We ran vdW-DF-cx on Hg3Te2F2 (I213) and found that its ΔH_f is -0.76 eV atom⁻¹.

We ran PBEsol on Ti2NbMoN4 (P-6m2) and found that its ΔH_f is -1.31 eV atom⁻¹.

We ran SevenNet-l3i5 (machine-learned potential) on MgYNi2P2 (P-3m1) and found that its ΔH_f is -0.93 eV atom⁻¹.

We ran PBEsol on HfZr3O (Pm-3m) and found that its ΔH_f is -1.19 eV atom⁻¹.

When D03 Fe3Ga is calculated with RPA@PBEsol (remark: doubtful: it includes the strain energy of another functional's geometry), the ΔH_f is -0.14 eV atom⁻¹.

We ran r2SCAN on RhAuCuZn (Pmmm) and found that its ΔH_f is -0.21 eV atom⁻¹.

When MnNiCu2 (I4/mmm) is calculated with PBEsol, the ΔH_f is 0.03 eV atom⁻¹.

We ran HSE06 on HfPtS3Te (P3m1) (remark: doubtful: it includes the strain energy of another functional's geometry) and found that its ΔH_f is -0.87 eV atom⁻¹.

Experiment gives ZnTiO3 (R-3) a formation enthalpy of -309.1 kcal/mol (298 K). We ran r2SCAN+D3(BJ) on ZnTiO3 (Cmc21) and found that its ΔH_f is -2.62 eV atom⁻¹.

We ran r2SCAN+rVV10 on PtCu2Al (F-43m) and found that its ΔH_f is -0.47 eV atom⁻¹.

We ran MACE-MPA-0 (machine-learned potential) on CuHg2GaTeS3 (P1) and found that its ΔH_f is -0.31 eV atom⁻¹.

We ran r2SCAN+SOC on Pb4Hg2Se5Te (P-3m1) and found that its ΔH_f is -0.41 eV atom⁻¹.

When GaAl6Sb4As3 (R3m) is calculated with SevenNet-0 (machine-learned potential), the ΔH_f is -0.29 eV atom⁻¹.

When CaZnF5 (C2/c) is calculated with HSE06, the ΔH_f is -2.60 eV atom⁻¹.

When Sc2Te3 (R-3c) is calculated with AM05, the ΔH_f is -1.19 eV atom⁻¹.

We ran PET-OMAD-S (machine-learned potential) on La3Rh2In3 (P-62m) and found that its ΔH_f is -0.68 eV atom⁻¹.

We ran optPBE-vdW on RuIrNiAl3 (P3m1) and found that its ΔH_f is -0.78 eV atom⁻¹.

We ran LDA on glaserite-type K3LuV2O8 (remark: doubtful: it includes the strain energy of another functional's geometry) and found that its ΔH_f is -2.87 eV atom⁻¹.

We ran HSE06 on Ga3AlN3As (Cm) and found that its ΔH_f is -0.45 eV atom⁻¹.

We ran r2SCAN on SrPdSn2Si (I4mm) and found that its ΔH_f is -0.55 eV atom⁻¹.

When MgCu2SnSe4 (P-42m) is calculated with HSE06 (remark: doubtful: it includes the strain energy of another functional's geometry), the ΔH_f is -0.65 eV atom⁻¹.

When BaHfN2O8 (C2/m) is calculated with PBEsol, the ΔH_f is -1.41 eV atom⁻¹.

We ran r2SCAN on Na2Mg2Si2O7 (P-31m) and found that its ΔH_f is -2.80 eV atom⁻¹.

We ran AM05 on Ca3Cu2 (Immm) and found that its ΔH_f is 0.00 eV atom⁻¹.